TlIF₄ [No. 15]; r2SCAN meta-GGA; hole mass (at 2° from c): 5.1 m_e; hole mass (along b): 5.5 m_e; hole mass (at 2° from the normal to the bc plane): 40 m_e
Sn₂PtNiTi₂ [No. 6]; r2SCAN meta-GGA; hole mass (along b): 1.2 m_e; hole mass (along a): 1.5 m_e; hole mass (normal to the ab plane): 9.4 m_e
Eu₂BaSi₃O₁₀ [No. 11]; r2SCAN meta-GGA; hole mass (along b): 8.2 m_e; hole mass (at 8° from c): 11 m_e; hole mass (at 8° from the normal to the bc plane): 24 m_e
GdNaP₂S₆ [No. 2]; r2SCAN meta-GGA; hole mass (at 4° from [11−1]): 1.1 m_e; hole mass (at 17° from [101]): 2.7 m_e; hole mass (at 16° from [1−10]): 9.6 m_e
RuCs₃Cl₆ [No. 12]; r2SCAN+rVV10; hole mass (along b): 6.4 m_e; hole mass (at 3° from a): 9.4 m_e; hole mass (at 3° from the normal to the ab plane): 45 m_e
Ba2PbO3 [P-1]; r2SCAN meta-GGA; hole mass (at 27° from [111]): 1.4 m_e; hole mass (at 6° from [01−1]): 3.0 m_e; hole mass (at 14° from [1−1−1]): 13 m_e
SnBiCsCl₆ [No. 149]; r2SCAN+rVV10; hole mass (in the ab plane): 16 m_e; hole mass (along c): 20 m_e
Na₂HF [No. 166]; r2SCAN meta-GGA; hole mass (in the ab plane): 1.3 m_e
PbCaTeO₆ [No. 149]; r2SCAN meta-GGA; hole mass (in the ab plane): 7.7 m_e; hole mass (along c): 4.7 m_e
Mo₂InAgO₈ [No. 164]; r2SCAN meta-GGA; hole mass (along c): 15 m_e
C₁₀H₁₄N₂O₆ [No. 5]; r2SCAN+rVV10; hole mass (along b): 5.4 m_e
CaTi4N6 [Cmcm]; r2SCAN meta-GGA; hole mass (along a): 0.55 m_e; hole mass (along c): 1.2 m_e; hole mass (along b): 1.3 m_e
Ca₂SrBaTe₄ [No. 10]; r2SCAN+rVV10; hole mass (at 16° from the normal to the ab plane): 0.52 m_e; hole mass (along b): 0.66 m_e; hole mass (at 16° from a): 0.70 m_e
V₃Rb₂Cl₈ [No. 12]; r2SCAN+U+rVV10; hole mass (along b): 7.2 m_e
AuKFrSb [No. 11]; r2SCAN+rVV10; hole mass (along b): 0.90 m_e; hole mass (at 12° from a): 1.3 m_e; hole mass (at 12° from the normal to the ab plane): 1.8 m_e
LaAsSe₃ [No. 62]; r2SCAN meta-GGA; hole mass (along c): 0.35 m_e; hole mass (along b): 0.40 m_e; hole mass (along a): 0.47 m_e
C2HAg2ClN2S2 [P21/c]; r2SCAN+rVV10; hole mass (at 9° from a): 1.9 m_e; hole mass (at 9° from the normal to the ab plane): 4.4 m_e; hole mass (along b): 4.9 m_e
C₁₂H₂₀Si₂ [No. 20]; r2SCAN+rVV10; hole mass (along b): 6.3 m_e; hole mass (along c): 17 m_e; hole mass (along a): 19 m_e
Pb13O10Br6 [C2/c]; r2SCAN meta-GGA; hole mass (along b): 2.0 m_e; hole mass (at 6° from a): 5.5 m_e; hole mass (at 6° from the normal to the ab plane): 14 m_e
AlInI₄ [No. 11]; r2SCAN+rVV10; hole mass (along b): 0.61 m_e; hole mass (at 2° from a): 0.98 m_e; hole mass (at 2° from the normal to the ab plane): 5.8 m_e
Ge₃BF₉ [No. 14]; r2SCAN+rVV10; hole mass (at 3° from the normal to the ab plane): 4.2 m_e; hole mass (at 3° from a): 12 m_e; hole mass (along b): 16 m_e
MoO₂H [No. 11]; r2SCAN+U+rVV10; hole mass (at 5° from [101]): 1.5 m_e; hole mass (at 3° from [10−1]): 1.6 m_e; hole mass (along b): 1.8 m_e
K3Sc3USe8 [R-3m]; r2SCAN+rVV10; hole mass (in the ab plane): 0.76 m_e; hole mass (along c): 29 m_e
TeO₃ [No. 52]; r2SCAN meta-GGA; hole mass (along c): 1.5 m_e; hole mass (along b): 4.7 m_e; hole mass (along a): 7.9 m_e